First-principles data

* transition state in the aqueous cleavage of the Ga-N bond of Ga(OH)2(H2O)-NH2 (a cluster model of GaN) by water, 3 further explicit waters, in pure water, hydrolysis; at this point: Ga-N breaks: ωB97M-V/SMD//B3LYP-D4 WBI of the Ga–N bond to the leaving group 0.10, IAO net charge q(Ga) of the central atom 1.35 e, q_IAO(leaving N) -0.84 e